Task: estimate the DFT (PBEsol) result for In3Al2As4Sb [P1] (remark: doubtful: the gap is so narrow that the bands may be inverted).
Answer: hole effective mass (harmonic mean over directions) 0.061 m0

Task: estimate the DFT-LDA result for Si2P2O [Cmc21].
Answer: hole effective mass (harmonic mean over directions) 0.877 m0

Task: estimate the PBE+D3 result for a sheet of BiSb3Se3Te3 [Cm] (2 layers).
Answer: hole effective mass (harmonic mean over directions) 0.478 m0

Task: estimate the r2SCAN meta-GGA result for CdAgAsO4 [Cmcm].
Answer: hole effective mass (harmonic mean over directions) 1.732 m0

Q: What does revTPSS give for Na2BiNbO6 [Fm-3m] (remark: doubtful)?
A: The hole effective mass (harmonic mean over directions) is 1.549 m0.

Task: estimate the PBE+D3(BJ) result for GaAl2PAs2 [I-4m2].
Answer: hole effective mass (harmonic mean over directions) 0.226 m0

Q: What does LDA (VWN) give for 2H-MoTe2 [P63/mmc]?
A: The hole effective mass (harmonic mean over directions) is 1.480 m0.

Q: What does DFT (PBE) give for a nanosheet of CdGeBrCl5 (remark: doubtful)?
A: The hole effective mass (harmonic mean over directions) is 3.022 m0.

Q: What does DFT (PBEsol) give for InAlO3 [C2/m] (remark: doubtful)?
A: The hole effective mass (harmonic mean over directions) is 4.707 m0.

Q: What does DFT-LDA give for zirconium disulfide [Pca21]?
A: The hole effective mass (harmonic mean over directions) is 0.362 m0.

Task: estimate the revPBE result for ScGaIn2O6 [R3] (remark: doubtful).
Answer: hole effective mass (harmonic mean over directions) 2.000 m0

Task: estimate the rev-vdW-DF2 result for a sheet of WS2 [P63/mmc] (2 layers).
Answer: hole effective mass (harmonic mean over directions) 0.877 m0